{"compound": "SnNb3S8", "space_group": "No. 164", "method": "MACE-MPA-0 (machine-learned potential)", "remark": "doubtful: it includes the strain energy of another functional's geometry", "mixing energy relative to SnS2 and NbS2 in the P-3m1 structure [meV/atom]": 74.22}
{"compound": "SnNbS4", "space_group": "No. 10", "method": "MACE-MPA-0 (machine-learned potential)", "remark": "doubtful: it includes the strain energy of another functional's geometry", "mixing energy relative to SnS2 and NbS2 in the P-3m1 structure [meV/atom]": 54.50}